At the PET-OMAD-S (machine-learned potential) level, a neutral selenium monovacancy (site 4 of 4) in MgZn4Se4Te in #8 (pure-element reservoirs, 30-atom supercell) shows a formation enthalpy of 3.45 eV. At the DFT (r2SCAN) level, a neutral iridium monovacancy in intermetallic HfZrMoIr in #216 (pure-element reservoirs, 32-atom supercell) shows a formation enthalpy of 4.42 eV. According to DFT (r2SCAN), a neutral iridium monovacancy (next to 7 Hf and 4 Ir) in intermetallic Hf6Ir5Rh in #2 (pure-element reservoirs, 24-atom supercell) has a formation enthalpy of 2.58 eV. According to hybrid DFT (HSE06), a neutral nickel monovacancy in intermetallic BaNi2Ga2 in #139 (pure-element reservoirs, 25-atom supercell) (remark: doubtful: it includes the strain energy of another functional's geometry) has a formation enthalpy of 0.12 eV. According to DFT-PBEsol, a neutral nickel monovacancy in intermetallic V2NiAu in #123 (pure-element reservoirs, 32-atom supercell) has a formation enthalpy of 2.12 eV. According to DFT-PBEsol, a neutral platinum monovacancy (next to 12 Pt) in intermetallic IrPt7 in #225 (32-atom supercell, Pt-rich conditions) (remark: doubtful) has a formation enthalpy of 0.63 eV. At the DFT-PBEsol level, a neutral hydrogen interstitial in calcium copper tungsten oxide (CaCuW2O8) in #2 (pure-element reservoirs, 36-atom supercell) shows a formation enthalpy of -1.02 eV. According to r²SCAN+D4, a neutral selenium monovacancy (site 2 of 7) in ordered InSe0.875S0.125 in #156 (pure-element reservoirs, 48-atom supercell) (remark: doubtful: it includes the strain energy of another functional's geometry) has a formation enthalpy of 2.61 eV.